crystal & system & functional & remark & result \\
\hline
HfO2/SiO2 stack on Si(110) & Si dangling bond (backed by three Si, a centre of the Pb family) near the interface, 0.6 Å into the Si from interface 4, the lower (110) face of Si against SiO2, total charge 0, reaction: Si• + H2 → Si-H + H & RPBE & one path at one site in one model; the released atom ends up bonded, not free; the same calculation in HSE06 missed its lab check & energy of the reaction-path starting point relative to the neutral dangling bond and H2 at infinite separation 0.28 eV; apparent reaction barrier measured from the isolated neutral dangling bond and gaseous H2 1.11 eV; energy of the final state with respect to the neutral dangling bond plus free H2 0.58 eV \\
unsaturated bond on a C atom bonded to three Si atoms, close to the interface of SiO2 on the polar faces of 4H-SiC, model 4 & 0.7 Å into the 4H-SiC from interface 2, the C face, (000-1), of 4H-SiC against SiO2, total charge 0, reaction: C• + H2 → C-H + H & DFT-HSE06 & one path at one site in one model; this method missed its lab check & energy of the reaction-path starting point relative to the neutral dangling bond and H2 at infinite separation 0.08 eV; apparent reaction barrier measured from the isolated neutral dangling bond and gaseous H2 0.48 eV; energy of the final state with respect to the neutral dangling bond plus free H2 0.14 eV; total-energy change from separated reactants to separated products 0.08 eV \\